compound  space group  system  theory  remark  result
tetragonal Li4AsH  I41/a, #88  -  AM05  -  mh* (harmonic average over directions) 0.999 m₀
monoclinic ZrCl4  P2/c, #13  -  r2SCAN+D3(BJ)  doubtful  mh* (harmonic average over directions) 1.835 m₀
monoclinic YGaAl2N4  C2/m, #12  ε_[100] = +1%, uniaxial  r2SCAN  doubtful  mh* (harmonic average over directions) 0.494 m₀
monoclinic GeO2  Cc, #9  under biaxial strain of +0.75% in the (001) plane  LDA  doubtful  mh* (harmonic average over directions) 5.001 m₀
rhombohedral BiIn3O6  R3, #146  -  PBEsol  -  mh* (harmonic average over directions) 2.227 m₀
Al3PAs2  I-4m2  -  mBJ  -  mh* (harmonic average over directions) 0.338 m₀
tetragonal Mg2SnTiO6  P4/mmm, #123  -  PBE  doubtful  mh* (harmonic average over directions) 1.456 m₀
tetragonal Ba2HfPbO6  P4/mmm, #123  ε_[001] = -2.4%, uniaxial  r2SCAN+SOC  doubtful  mh* (harmonic average over directions) 0.572 m₀
NaNiVO4  Cmcm  -  PBE  doubtful  mh* (harmonic average over directions) 3.986 m₀
TiSi3C4  P-4m2  -  LDA  -  mh* (harmonic average over directions) 0.671 m₀
tetragonal LiCuIn2Te4  I-4, #82  under biaxial strain of +2% in the (001) plane  optB88-vdW  -  mh* (harmonic average over directions) 0.210 m₀
orthorhombic MgSiV2O8  Amm2, #38  -  PBEsol  -  mh* (harmonic average over directions) 2.515 m₀
tetragonal ordered CsPbCl1.5Br1.5  P-4m2, #115  -  PBE  -  mh* (harmonic average over directions) 0.199 m₀
monoclinic ordered W0.25Mo0.75S1.5Se0.5  Pm, #6  ε_[010] = -0.5%, uniaxial  GFN1-xTB (tight binding)  doubtful: it relaxed to a cell whose proportions differ from the given one's by over 8%  mh* (harmonic average over directions) 0.983 m₀; strain energy per atom 0.208 meV per atom; longitudinal stress in uniaxial tension (+) or compression (−) -0.753 GPa
CdI2-type HfSe2  -  under biaxial strain of +1.5% in the (0001) plane  rev-vdW-DF2  -  mh* (harmonic average over directions) 0.479 m₀; strain energy per atom 4.845 meV per atom; mean in-plane normal stress in the tension-positive convention 1.997 GPa
rhombohedral ordered Sn1.5Ge1.5P4  R3, #146  -  r2SCAN  doubtful: the gap is so narrow that the bands may be inverted  mh* (harmonic average over directions) 0.652 m₀
Ga3AlO6  R3  +3% biaxial strain in the (0001) plane  PBE  -  mh* (harmonic average over directions) 1.732 m₀; strain energy per atom 23.16 meV per atom; mean in-plane normal stress in the tension-positive convention 12.48 GPa
brannerite-type CdV2O6  C2/m  +3% biaxial strain in the (010) plane, other dimensions held  AM05  -  mh* (harmonic average over directions) 1.338 m₀; strain energy per atom 10.15 meV per atom; mean in-plane normal stress in the tension-positive convention 3.809 GPa
wurtzite BN  -  -  PBEsol  -  mh* (harmonic average over directions) 0.692 m₀
monoclinic Ga2Al2SnO8  C2/m, #12  under biaxial strain of +2% in the (001) plane  vdW-DF2  doubtful  mh* (harmonic average over directions) 3.140 m₀
SnZnTe2  -  ultrathin sheet  PBE  -  mh* (harmonic average over directions) 0.186 m₀
trigonal ordered MoS1.75Se0.25  P3m1, #156  at 2 gigapascals  PBE+D3(BJ)  -  mh* (harmonic average over directions) 0.822 m₀
tetragonal PbZrO2Se  P4/mmm, #123  at 5 gigapascals  GLLB-SC  doubtful  mh* (harmonic average over directions) 0.185 m₀
Ba2SnTiO6  P4/mmm  -1% biaxial strain in the (001) plane  TPSS  -  mh* (harmonic average over directions) 1.311 m₀